First-principles data

Compound, Space group, Theory, Result
Nb2SbO7F, #65, PBEsol, conduction-band effective mass 0.32 m₀
ZrFeH (zirconium iron hydride), #51, PBEsol+SOC, magnetization M 0.32 μ_B/atom